bare W(110), surface W atom (bonded to 10 W, and to Al of the adsorbate; level with the adsorbate-free surface's top heavy atom; W-W 2.69 to 3.19 Å, W-adsorbate Al 3.19 Å) beside the adsorbed product of the step AlMe3 → AlMe2* + Me*, coverage 0.88 per nm² by r²SCAN on r²SCAN+rVV10 geometries (remark: the product may have lower forms) → Bader charge on W in the ground state -0.03 e, Bader charge on core-ionised W, counting the hole's positive charge -0.62 e